titanium disilicide (Fddd, orthorhombic), substitutional chromium on the titanium site (Cr$_\text{Ti}$), lattice parameters ordered a < b < c
functional: r²SCAN
remark: not checked against measurements
defect formation energy relative to the lowest-energy Cr site at the Ti-rich limit where a native defect becomes spontaneous: 0.27 eV
defect formation energy relative to the lowest-energy Cr site at the Si-rich limit where a native defect becomes spontaneous: 0.00 eV
formation energy above that of the most favorable Cr site, for chemical potentials at the middle of their allowed range: 0.00 eV

ruthenium aluminide (Pm$\bar{3}$m, cubic), substitutional chromium on the aluminum site (Cr$_\text{Al}$)
functional: RPBE
remark: not checked against measurements; it's magnetic in only some functionals
defect formation energy relative to the lowest-energy Cr site at the Ru-rich limit where a native defect becomes spontaneous: 0.00 eV
defect formation energy relative to the lowest-energy Cr site at the Al-rich limit where a native defect becomes spontaneous: 0.46 eV
formation energy above that of the most favorable Cr site, for chemical potentials at the middle of their allowed range: 0.00 eV

NiSi (Pnma), Cr on Ni's site
functional: r²SCAN
remark: not checked against measurements; it's magnetic in only some functionals
defect formation energy relative to the lowest-energy Cr site at the Ni-rich limit where a native defect becomes spontaneous: 0.92 eV
defect formation energy relative to the lowest-energy Cr site at the Si-rich limit where a native defect becomes spontaneous: 0.00 eV
formation energy above that of the most favorable Cr site, for chemical potentials at the middle of their allowed range: 0.00 eV

CoSi2 (Fm-3m), interstitial Cr
functional: RPBE
remark: not checked against measurements
defect formation energy relative to the lowest-energy Cr site at the Co-rich limit where a native defect becomes spontaneous: 0.00 eV
defect formation energy relative to the lowest-energy Cr site at the Si-rich limit where a native defect becomes spontaneous: 0.00 eV
formation energy above that of the most favorable Cr site, for chemical potentials at the middle of their allowed range: 0.00 eV